First-principles data

When hexagonal In3PtPd2Ti3 in P-62m (+1.2% uniaxial strain along [0001]) is calculated with r2SCAN, the density of states N(E) averaged over approximately E_F ± 0.2 eV is 0.406 states/eV per atom, the spin polarization ratio near the Fermi energy is 24.64 %, the largest atomic spin magnetic moment is 0.591 μB, the E_strained − E_unstrained is 1.032 meV per atom and the uniaxial stress σ (positive in tension) is 1.209 GPa.
When BaCu2TiS4 in I222 (at 4.5 GPa) is calculated with N12, the CBM effective mass is 0.51 mₑ.
We ran PBEsol on monoclinic ordered Sc2Te0.5Se2.5 in C2 and found that its lattice parameter along the a axis is 11.70 angstrom, its lattice parameter b is 6.753 angstrom, its c-axis lattice parameter is 7.410 angstrom, its D_calc is 4.760 g/cm3, its mean nearest-neighbor separation is 2.665 angstrom and its conventional unit cell angle β is 123.2 °.
When LaSiO in R-3m is calculated with r²SCANh, the cell volume per atom is 20.1 Å³ per atom.